Calculated properties

[optB88-vdW] trigonal HgGaTeI (P3m1, trigonal) (remark: doubtful: it includes the strain energy of another functional's geometry): energy of formation = -0.5 eV/atom
[PET-OMat-S (machine-learned potential)] monoclinic In2Sb2Se3Te3 (C2/m, monoclinic), 2D form, 1 layer (remark: doubtful: it includes the strain energy of another functional's geometry): energy of formation = -0.3 eV/atom
[PBEsol] Hf3Zr3Ga2O2 (Cm): energy of formation = -1.4 eV/atom
[PBEsol] monoclinic Ba3IrO6 (C2/m, monoclinic) (remark: not the ground state): energy of formation = -2.1 eV/atom
[r2SCAN] monoclinic BaLa2SnO6 (P21/c, monoclinic): energy of formation = -3.0 eV/atom
[MACE-MPA-0+D3(BJ) (machine-learned potential)] tetragonal Ag2TlAlS4 (I-4, tetragonal): energy of formation = -0.5 eV/atom
[SCAN] IrGeSe (P21) (remark: doubtful: it includes the strain energy of another functional's geometry): energy of formation = -0.5 eV/atom
[r2SCAN+D3(BJ)] Ta2NbW3 (Cmmm) (remark: doubtful: it includes the strain energy of another functional's geometry): energy of formation = -0.1 eV/atom
[PBEsol] trigonal Li2TiF6 (P-31m, trigonal): energy of formation = -3.3 eV/atom
[LDA] A15 Nb3Pt (remark: doubtful: it includes the strain energy of another functional's geometry): energy of formation = -0.4 eV/atom
[r2SCAN] rhombohedral Sc4IrCoNi2 (R-3m, rhombohedral): energy of formation = -0.6 eV/atom
[PBEsol] orthorhombic NaScP2S6 (Fdd2, orthorhombic): energy of formation = -0.9 eV/atom
[r2SCAN+rVV10] BaPb2C2O6F2 (R-3m), sheet, 1 layer: energy of formation = -2.1 eV/atom
[r2SCAN+SOC] tetragonal Zr4Pd3PtIn8 (I4/mmm, tetragonal) (remark: doubtful: it includes the strain energy of another functional's geometry): energy of formation = -0.5 eV/atom
[PBEsol] trigonal ZrTiNb2N4 (P3m1, trigonal): energy of formation = -1.6 eV/atom
[SevenNet-l3i5 (machine-learned potential)] InAuZrTe3 (P21/m) (remark: doubtful: it relaxed to a cell whose proportions differ from the given one's by over 8%): energy of formation = -0.5 eV/atom